Simulation summary

DFT (LDA) predicts that C15 Ni2Zr has a density of states within about 0.4 eV of the Fermi level of 1.079 states/eV per atom.
DFT-HSE06 gives GaZn3Hf2 [Pmm2] a density of states within about 0.4 eV of the Fermi level of 0.338 states/eV per atom.